When lone Cr adatom on a suspended 1H-MoS2 sheet, one layer thick, strained 2% in biaxial tension, with two nearest S vacancies on opposite surfaces is calculated with rev-vdW-DF2 on r2SCAN+rVV10 geometries (remark: not checked against measurements; the top is a crossing of two electronic states; assumes that the spin changes freely), the cross-layer diffusion barrier starting at the landing site is 1.48 eV.